r²SCAN+rVV10 predicts that γ-glycine (C2H5O2N) (P31) has a ρ of 1.67 g/cm³, a formation energy with respect to competing phases of 89 meV per atom and a cohesive energy of 4.39 eV atom⁻¹. Measurements on Li3N (P6/mmm) find a density of 1.27 g/cm³. r2SCAN meta-GGA gives Li3N (Pm-3m) a ρ of 0.98 g/cm³ and a formation energy with respect to competing phases of 6 meV per atom.